Computed values

MACE-MPA-0+D3(BJ) (machine-learned potential) gives the point defect Sb_Se in InGaSSe (space group R3m, no. 160) (site fraction 1/7) an energy of substitution of 1.66 eV.
r2SCAN+D3(BJ) predicts that a two-dimensional crystal of GeCrTe3 (space group R-3, no. 148) (2L) has an electron affinity (EA) of 4.56 eV.
LAK predicts that the (11-20) surface of Al2AsBi (space group P3m1) (8.6 Å film) (remark: doubtful: it includes the strain energy of another functional's geometry) has a surface formation energy of 0.42 J m⁻².
r2SCAN+D3(BJ) gives a two-dimensional crystal of ordered ThSe0.5S2.5 (space group Pm, no. 6) (1 ML) a mean nearest-neighbour distance of 2.508 Å, a thickness between the outermost atoms of 6.433 Å, a lattice parameter along the a axis of 4.154 Å and a length of lattice vector b of 5.456 Å.
vdW-DF2 predicts that the point defect Sb_Ge (site 2 of 5) in ordered Sn0.2Ge0.8 (space group I-4m2, no. 119) (6.25% Sb doping) has a DOS near EF (about ±0.4 eV) of 0.177 states/eV per atom.
PBE+D3(BJ) predicts that Ti2Sn3Se10 (space group C2/m, no. 12) has a DOS near EF (about ±0.4 eV) of 0.328 states/eV per atom.
PW91 gives Zr3SnSi4S2O14 (space group Pm, no. 6) (remark: doubtful: it includes the strain energy of another functional's geometry) an enthalpy of formation of -2.51 eV/atom.
GGA-PBE gives the point defect Al_In in B1 indium(II) selenide (site fraction 1/16) a DOS near EF (about ±0.4 eV) of 0.431 states/eV per atom.
MACE-MPA-0 (machine-learned potential) gives a neutral O vacancy (2-fold site) in Ag2O3 (space group Fdd2) (30-atom cell, O-rich) a formation energy E_f of 0.14 eV.
PET-OMat-S (machine-learned potential) predicts that Co2Ag2SiGe3 (space group Pm, no. 6) has an average volume per atom of 15.6 Å³ per atom.
GGA-PBE predicts that the (001) surface of Co2GeSi (space group P21) (13.5 Å film) (remark: doubtful: it includes the strain energy of another functional's geometry) has a surface formation energy of 1.79 J m⁻².
GGA-PBE predicts that the (10-11) surface of Sn4As3 (space group R-3m) (10.7 Å film) has a surface formation energy of 0.44 J m⁻².
PBE+D3(BJ) gives ordered CdS0.5Se0.5(11-20) surface (space group P3m1, no. 156) (4.3 Å thick film) an electron affinity (EA) of 3.77 eV.
GGA-PBE gives ScHf5(10-10) surface (space group P-62m, no. 189) (9.5 Å thick film) a calculated band gap of 0.00 eV.
PW91 gives NiAs-type RhBi(10-10) surface (14.5 Å thick film) (remark: doubtful: it includes the strain energy of another functional's geometry) a surface formation energy of 0.75 J m⁻².
GGA-PBEsol gives the point defect O_P (site 2 of 2) in ordered NbAs0.25P0.75 (space group C2, no. 5) (8.33% O doping) a DOS near EF (about ±0.4 eV) of 0.286 states/eV per atom.
GGA-PBEsol predicts that the point defect V_Hf (q = 0) in CdHfO3 (cadmium hafnate) (space group R3c, no. 161) (vs. pure elements, 70 atoms/cell) has a formation energy E_f of 16.83 eV.
r²SCAN gives ordered InP0.2As0.8(100) surface (space group I-4m2, no. 119) (8.7 Å thick film) (remark: doubtful: it includes the strain energy of another functional's geometry) a surface formation energy of 0.58 J m⁻².
r²SCAN gives Sb substituting for Si (site 3 of 4) in LaTi3Si4 (space group Pm) (6.25% Sb) a DOS near EF (about ±0.4 eV) of 0.569 states/eV per atom.
DFT-LDA predicts that In2GaP3 (space group Cmc21, no. 36) has an empirical Vickers hardness estimate of 5.961 GPa, a polycrystalline P-wave velocity of 5.233 km s⁻¹, a polycrystalline transverse sound velocity of 2.893 km s⁻¹ and a Debye temperature derived from elastic moduli of 337.4 K.
r2SCAN+D3(BJ) predicts that B1 sodium fluoride(001) surface (6.8 Å thick film) (remark: doubtful: it includes the strain energy of another functional's geometry) has a surface formation energy of 0.52 J m⁻².
GGA-PBE predicts that Nb2CN (space group Pmmn, no. 59) has a DOS near EF (about ±0.2 eV) of 0.411 states/eV per atom.
DFT-LDA predicts that the point defect Ti_V in SbVS4 (space group P-6m2, no. 187) (site fraction 1/4) (remark: doubtful: it includes the strain energy of another functional's geometry) has an energy of substitution of -1.11 eV.
DFT-LDA predicts that the point defect F_i (q = 0) in InGaO3 (space group P63/mmc, no. 194) (cell size N_atoms = 30) has a total magnetic moment per cell of 1 μB and a maximum spin magnetic moment on a single atom of 0.230 μB.
DFT-LDA predicts that LaNiSi (space group I41md) has an enthalpy of formation of -0.73 eV/atom.
GGA-PBE gives the (111) facet of Rh (elemental rhodium) (space group Fm-3m, no. 225) (4.4 Å thick film) a mean nearest-neighbour distance of 2.649 Å, a distance between the top and bottom atomic planes of the slab of 2.139 Å and a shortest interatomic distance d_min of 2.649 Å.
r²SCAN predicts that the point defect Hg_Na in nitratine (nitrate of soda) (space group R-3c, no. 167) (site fraction 1/8) has a lattice parameter along the a axis of 5.114 Å, a cell parameter along the c axis of 16.55 Å, a mean dopant–neighbour distance over the 6 closest atoms of 2.590 Å and a relative change in volume per atom of 3.814 %.
LAK predicts that SnPbS2(110) surface (space group P4/mmm, no. 123) (5.9 Å thick film) (remark: doubtful: it includes the strain energy of another functional's geometry) has a surface formation energy of 0.00 J m⁻².
MACE-MPA-0 (machine-learned potential) gives wurtzite magnesium telluride(10-10) surface (12.0 Å thick film) a surface formation energy of 0.28 J m⁻².
r²SCAN gives α-calcium difluoride a calculated band gap of 7.98 eV. Experimentally, it has a band gap of 12.5 eV.
SevenNet-0 (machine-learned potential) predicts that the (001) surface of β-tin Si (space group I41/amd) (22.4 Å film) has a surface formation energy of 0.63 J m⁻². Measurements on Si (Fd-3m) find a surface energy of 1.24 J/m² (single crystal, solid-vapour).
GGA-PBE gives the point defect Zn_Al in TaRu2Al (space group P4/mmm, no. 123) (site fraction 1/8) a lattice parameter along the a axis of 3.123 Å, a cell parameter along the c axis of 6.081 Å, a mean dopant–neighbour distance over the 8 closest atoms of 2.690 Å and a relative change in volume per atom of 0.153 %.